Calculated properties

Q: What does r2SCAN+rVV10 give for the reaction O-[C3H9Si]* + MoCl5 → O-MoCl4* + [C3H9Si]Cl at a full inhibitor layer of (dimethylamino)trimethylsilane (bound by SiMe3(NMe2) + H* → SiC3H9* + C2H7N; 3.0 per nm²) on hydroxylated (1̄11) surface of monoclinic ZrO₂, with 4.5 bridging OH groups per nm² (surface cell area 1.33 nm²) (remark: not checked against measurements; a surface atom is drawn up, over an unknown barrier; other bonds change too)?
A: The reaction energy (from the separated reactants to the adsorbed products) is -1.44 eV and the reaction energy (from the separated reactants to the separated products) is -1.17 eV.

Q: What does rev-vdW-DF2//r2SCAN+rVV10 give for the reaction Mo(cht)(CO)3 → Mo(cht)(CO)2* + CO* (Mo(cht)(CO)3 = tricarbonyl(cycloheptatriene)molybdenum) at a full inhibitor layer of 3-hexyne (bound by hexyne → C6H9* + ½ H2; 3.3 per nm²), less one molecule per cell, on bare Mo(110) (1.54 nm² cell) (remark: not checked against measurements; a spectator ligand has slipped on or left its metal)?
A: The reaction energy (from the separated reactants to the adsorbed products) is -2.53 eV.

Q: What does rev-vdW-DF2 give for the H-transfer step from adsorbed CHCHCHC to the Ru(101̄1) surface, CHCHCHC* → CCHCHC* + H* (remark: not checked against measurements)?
A: The reaction energy (each species adsorbed separately) is -0.44 eV.

Task: estimate the rev-vdW-DF2//r2SCAN+rVV10 result for the reaction PhPO3H2 → C6H6O3P* + H* (by O-H scission; PhPO3H2 = phenylphosphonic acid) on bare (110) face of tungsten (surface cell area 1.13 nm²) (remark: not checked against measurements).
Answer: reaction energy (from the separated reactants to the adsorbed products, with the surface annealed) -5.60 eV

Task: estimate the rev-vdW-DF2 on r2SCAN+rVV10 geometries result for the reaction Si-O + H2S → Si-SH + H-O of one molecule with one Si-O bond in amorphous phase of SiO₂ (breaking one 1.63 Å bond, chosen for its low saddle-point energy, between an attacked Si with 4 O ligands and a leaving O linking 2 Si at an angle of 117°) (remark: the same calculation in r2SCAN+rVV10 missed its lab check on reaction energies; a learned potential made the glass).
Answer: reaction energy (from the free gas and the empty glass, negative if favourable) 0.56 eV

Q: What does RPBE//rev-vdW-DF2 give for H loss from cyclo[C(O)CH₂CH₂CHCHCH₂CH₂CH]* to the surface, giving cyclo[C(O)CH₂CHCHCHCH₂CH₂CH]* + H*, on Cu(111) (remark: not checked against measurements)?
A: The reaction energy (each species adsorbed separately) is 0.80 eV.

Task: estimate the rev-vdW-DF2 result for the reaction Rh(C2H4)* → Rh* + C2H4* on Rh(111) (remark: this method puts whole depositions too far uphill).
Answer: reaction energy (each species adsorbed separately) 0.35 eV

Task: estimate the r2SCAN+rVV10 result for the reaction [C5H7O2]* + MoCp2H2 → H* + [C5H7O2]MoH(C5H5)2* (MoCp2H2 = bis(cyclopentadienyl)dihydridomolybdenum) at a full inhibitor layer of acetylacetone (enol) (bound by Hacac → C5H7O2* + ½ H2; 3.4 per nm²), less one molecule per cell, on clean TiN(100) surface (surface cell area 1.78 nm²) (remark: not checked against measurements; a spectator ligand has slipped on or left its metal).
Answer: reaction energy (from the separated reactants to the adsorbed products) 2.28 eV

Q: What does ωB97M-V//r2SCAN+rVV10 give for the reaction [C2H3O2]* + Hf(MeCp)2Me2 → Me* + [C2H3O2]Hf(MeCp)2Me (Hf(MeCp)2Me2 = dimethylbis(methylcyclopentadienyl)hafnium) at a full inhibitor layer of acetic acid (bound by AcOH + NH2* → C2H3O2* + NH3; 4.3 per nm²) on amorphous Si₃N₄ surface with 4.3 NH₂ nm⁻² and 4.3 NH nm⁻² (surface cell area 1.16 nm²) (remark: not checked against measurements; its edge-sharing tetrahedra may be unusually reactive; one patch of a glass that a learned potential made; the slab has a lower form)?
A: The reaction energy (from the separated reactants to the adsorbed products) is -1.68 eV and the reaction energy (from the separated reactants to the separated products) is -0.59 eV.

Q: What does rev-vdW-DF2//r2SCAN+rVV10 give for the etch step (*Si)2(*SiF)Si• + PF5(g) → (*Si)2(*SiF)SiF + PF4(g) (the dangling bond taking F from PF5) on Si(100) 2×1 with both atoms of every dimer bearing one F (1.18 nm² supercell) (remark: not checked against measurements; its electronic state is in doubt)?
A: The reaction energy (from the separated reactants to the adsorbed products, before desorption) is 0.34 eV.

Task: estimate the RPBE//rev-vdW-DF2 result for the elementary step CCHC* + * → CHC* + C* on Ir(211) (remark: not checked against measurements).
Answer: reaction energy (each species adsorbed separately) -0.46 eV

Task: estimate the RPBE//rev-vdW-DF2 result for the reaction SiF2CH3* → CH3* + SiF2* on Si-terminated NbSi2(10-12) (remark: not checked against measurements).
Answer: reaction energy (each species adsorbed separately) 0.14 eV

Task: estimate the rev-vdW-DF2 result for bond scission in Ni(CO)₃* to give Ni(CO)₂* and CO* on NiSi(010) with a mixed Ni–Si termination (axis convention b < a < c) (remark: this method puts whole depositions too far uphill).
Answer: reaction energy (each species adsorbed separately) -0.35 eV